Computed values

Formula, Space group, Case, Functional, Remark, Result
thortveitite-type thulium pyrosilicate, -, electrons as charge carriers, r2SCAN + spin-orbit coupling, -, "S (900 K, doping 1e+18 cm⁻³) -548 μV K⁻¹; S (900 K, doping 1e+19 cm⁻³) -351 μV K⁻¹; S (900 K, doping 1e+20 cm⁻³) -167 μV K⁻¹"
Sr2Cu2S3, "C2/m, No. 12", electrons as charge carriers, r2SCAN + spin-orbit coupling, "The undoped crystal's own electrons and holes change the coefficient by 10 μV/K or more up to 10¹⁸ per cm³ at 900 K, and the second set's often at heavier doping and lower temperature too. Those values hang on the gap, and on giving electrons and holes the same relaxation time. r2SCAN usually makes a gap too narrow. HSE06 gives these bands a gap of 1.84 eV", "S (900 K, doping 1e+18 cm⁻³) -561 μV K⁻¹; S (900 K, doping 1e+19 cm⁻³) -418 μV K⁻¹; S (900 K, doping 1e+20 cm⁻³) -227 μV K⁻¹; S (900 K, doping 1e+21 cm⁻³) -70 μV K⁻¹"
Ca4Nb2O9, "P2_1/c, No. 14", electrons as charge carriers, HSE06 + spin-orbit coupling, -, "S (300 K, doping 1e+18 cm⁻³) -549 μV K⁻¹; S (300 K, doping 1e+19 cm⁻³) -355 μV K⁻¹; S (300 K, doping 1e+20 cm⁻³) -190 μV K⁻¹; S (300 K, doping 1e+21 cm⁻³) -84 μV K⁻¹"
MgGaAlS4, "Imma, No. 74", -, r2SCAN meta-GGA, without LO-TO splitting, top zone-centre optical mode 421 1/cm
Ba6Te3SeS2, "C2/m, No. 12", -, r2SCAN+rVV10, -, upper limit of the phonon spectrum 207 1/cm; highest LO phonon frequency at Γ 207 1/cm; mean phonon frequency 100 1/cm; equivalent Debye temperature for the first phonon frequency moment 191 K; largest phonon band gap 0 1/cm; phonon zero-point energy E_ZP 18.5 meV/atom
Fe2SeS3, "Pm, No. 6", -, r2SCAN meta-GGA, -, optical dielectric constant 16.3; ionic dielectric constant 4.09; index of refraction 4.03; optical birefringence 0.440; electronic zero-frequency reflectivity R(0) 0.363; electronic part of the polarisability (α_el) 17.0 Å³ per formula unit
CsAlBP2O8(OH), "P2_1/c, No. 14", -, r2SCAN meta-GGA, -, mean on-site force constant Φ_ii of Cs 41 N/m; mean on-site force constant Φ_ii of Al 310 N/m; mean on-site force constant Φ_ii of H 294 N/m; mean on-site force constant Φ_ii of B 511 N/m; mean on-site force constant Φ_ii of P 1069 N/m; mean on-site force constant Φ_ii of O 415 N/m
tantalum diantimonide, "C2/m, No. 12", p-type carriers, HSE06 + spin-orbit coupling, -, "S (900 K, doping 1e+18 cm⁻³) -36 μV K⁻¹; S (900 K, doping 1e+19 cm⁻³) -34 μV K⁻¹; S (900 K, doping 1e+20 cm⁻³) -20 μV K⁻¹; S (900 K, doping 1e+21 cm⁻³) 63 μV K⁻¹"
MgZnSn2As4, I-4, -, r2SCAN+rVV10 and r2SCAN, -, "largest thickness-shear coupling k² 0.0 %; maximum effective transverse piezoelectric coefficient e_31,f 0.04 C m⁻²; max. energy harvesting FoM 0 GPa"
Sr3ScRhO6, "R-3c, No. 167", O 1s core level, HSE06 hybrid DFT, -, VBM-referenced binding energy (BE) 527.41 eV
DyPdPb, "P-62m, No. 189", -, r2SCAN meta-GGA, -, percent change in lattice parameter a per 1% change in volume 0.29; Δc/c (%) per 1% ΔV/V 0.43
Ba2MgBi2, "Ibam, No. 72", p-type carriers, r2SCAN + spin-orbit coupling, "The undoped crystal's own electrons and holes change the coefficient by 10 μV/K or more up to 10¹⁸ per cm³ at 600 K and up to 10¹⁹ at 900 K, and the second set's often at heavier doping and lower temperature too. Those values hang on the gap, and on giving electrons and holes the same relaxation time. r2SCAN usually makes a gap too narrow. HSE06 gives these bands a gap of 0.51 eV", "S (300 K, doping 1e+18 cm⁻³) 433 μV K⁻¹; S (300 K, doping 1e+19 cm⁻³) 246 μV K⁻¹; S (300 K, doping 1e+20 cm⁻³) 111 μV K⁻¹; S (300 K, doping 1e+21 cm⁻³) 34 μV K⁻¹"